Computed values

compound & functional & remark & solute segregation energy from the preferred site in bulk rhodium (negative for binding) [eV] \\
\hline
diffusion of Pb along the fcc Rh Σ5 (310)[001] symmetric tilt GB & DFT (PBEsol) & the same calculation in r2SCAN missed its lab check & -1.15 \\